CaNi₂Ga (C2/m), Ti-on-Ca substitution (20-fold site), 1 in every 9 substituted by BEEF-vdW (remark: doubtful: it includes the strain energy of another functional's geometry) → energy of substitution 1.26 eV
Sc₄RhNi₂ (R-3m) by DFT-HSE06 → near-Fermi-level density of states (DOS, window half-width ≈ 0.2 eV) 0.382 states/eV per atom
CaTi2WO8 (C2/m), (100) surface, 10.5 Å film by DFT-PBEsol → surface energy 0.55 J/m²
Sc₄FeAl₃ (P4/mmm), (110) facet, 9.1 Å thick film by DFT-PBEsol → ⟨dNN⟩ 2.777 angstrom, film thickness t from the outermost nuclear positions 7.168 angstrom, smallest interatomic separation 2.513 angstrom